r2SCAN run on TlInS2 (thallium indium sulfide) (No. 166), (10-14) face finished: surface energy per unit area = 0.27 J m⁻²
r2SCAN run on Al8La5O24SrTh2 (110) (No. 115) finished: surface energy per unit area = 1.46 J m⁻²
r2SCAN+D4 run on Au5Bi2Sb4 (C2/c), (010) surface finished: surface energy per unit area = 0.58 J m⁻²
r2SCAN run on Al2O3 (Pbcn), (001) surface finished: surface energy per unit area = 1.96 J m⁻² [measured: Al2O3 (phase not stated): mean surface energy = 0.905 J/m² (polycrystal)]
r2SCAN run on MgPd4 (Cmmm), (131) surface finished: surface energy per unit area = 1.53 J m⁻²
r2SCAN run on SrMoN2 (P63/mmc), (10-11) surface finished: surface energy per unit area = 1.07 J m⁻²
r2SCAN+rVV10 run on Y3InS (Pnma), (101) surface finished: surface energy per unit area = 1.21 J m⁻²
r2SCAN run on Pd5Pb3 (C2/c), (100) surface finished: surface energy per unit area = 0.88 J m⁻²
r2SCAN+rVV10 run on BaIr2P2 (barium iridium phosphide) (No. 139), (001) face finished: surface energy per unit area = 0.87 J m⁻²
PBEsol run on BiCdO6PZn (101) (No. 62) finished: surface energy per unit area = 0.68 J m⁻²
PBEsol run on CaRh3Zn2 intermetallic (No. 191), (10-10) face finished: surface energy per unit area = 1.58 J m⁻²
r2SCAN run on Ac2NPo (P4/nmm), (001) surface finished: surface energy per unit area = 0.29 J m⁻²
r2SCAN+D4 run on SbSeBr (P21/m), (10-1) surface finished: surface energy per unit area = 0.20 J m⁻²
r2SCAN run on Lu3Bi5O12 (lutetium bismuth oxide) (No. 217), (111) face finished: surface energy per unit area = 0.82 J m⁻²
r2SCAN run on BaCu3FGd12O23 (100) (No. 1) (remark: may be polar) finished: surface energy per unit area = 0.98 J m⁻²
r2SCAN run on InZrF7 (indium zirconium fluoride) (No. 14), (010) face finished: surface energy per unit area = 0.72 J m⁻²
r2SCAN run on FeNi2Rh intermetallic (No. 123), (212) face finished: surface energy per unit area = 2.39 J m⁻²
r2SCAN run on N2OSrZr2 (01-11) (No. 164) finished: surface energy per unit area = 1.16 J m⁻²
r2SCAN run on Bi2Ca7I6Te (10-12) (No. 162) finished: surface energy per unit area = 0.37 J m⁻²
PBEsol run on Cs3Nb8O12 (I4mm), (001) surface finished: surface energy per unit area = 0.07 J m⁻²
r2SCAN run on TlAl2S3 (P-3m1), (0001) surface finished: surface energy per unit area = 0.03 J m⁻²
r2SCAN run on BaGeMgO4 (0001) (No. 173) finished: surface energy per unit area = 0.91 J m⁻²
r2SCAN run on RbNbO3 (rubidium niobium oxide) (No. 99), (100) face finished: surface energy per unit area = 0.77 J m⁻²
r2SCAN+U run on Cu3Pt2Ta2O12 (copper platinum tantalum oxide) (No. 201), (110) face (remark: may be polar) finished: surface energy per unit area = 1.63 J m⁻²
r2SCAN+rVV10 run on Cs2Cd6S7 (cesium cadmium sulfide) (No. 113), (101) face finished: surface energy per unit area = 0.55 J m⁻²
r2SCAN run on Ba7V4O17 (barium vanadium oxide) (No. 166), (01-12) face finished: surface energy per unit area = 0.49 J m⁻²
PBEsol run on AsLiO3 (100) (No. 12) finished: surface energy per unit area = 0.00 J m⁻²
r2SCAN+U+rVV10 run on Mn2Ti2F15 (manganese titanium fluoride) (No. 4), (102) face finished: surface energy per unit area = 0.17 J m⁻²
r2SCAN+rVV10 run on Hg3SeTe2 (132) (No. 44) finished: surface energy per unit area = 0.27 J m⁻²
r2SCAN+rVV10 run on ordered inverse spinel Mg2O4Sn (110) (No. 91) finished: surface energy per unit area = 1.55 J m⁻²
r2SCAN run on MnOs2 intermetallic (No. 10), (110) face finished: surface energy per unit area = 2.77 J m⁻²
r2SCAN+rVV10 run on Sr3MgHfN4 (strontium magnesium hafnium nitride) (No. 52), (101) face finished: surface energy per unit area = 1.08 J m⁻²